Computed values

Task: estimate the r2SCAN + T-matrix and Boltzmann transport result for the Cu interstitial (Cuᵢ) in C (space group #227) (neutral, 1 unpaired electron, 1e20 defects/cm³, 300 K, relaxation-time approximation) (remark: this method missed its lab check; leaves out scattering by the defect's spin or reorientation; rough, as its electronic state depends on the k-points; rough, as an atom is too loosely held to be harmonic; the force constants are rough).
Answer: phonon frequency (below which 50% of the heat is carried) 3.8 THz and phonon mean free path (below which 50% of the heat is carried) 1400 nm

Task: estimate the r2SCAN + T-matrix and Boltzmann transport result for Ni at the Si position (Ni_Si) in 4H-SiC (4H polytype, hexagonal (h) Si site, charge -2, 2 unpaired electrons, no free-carrier scattering, 1e20 defects/cm³, 300 K, relaxation-time approximation) (remark: this method missed its lab check on dopants that give free carriers; the defect's scattering is probably a little low; leaves out scattering by the defect's spin or reorientation).
Answer: phonon frequency (below which 50% of the heat is carried) 2.5 THz and phonon mean free path (below which 50% of the heat is carried) 1700 nm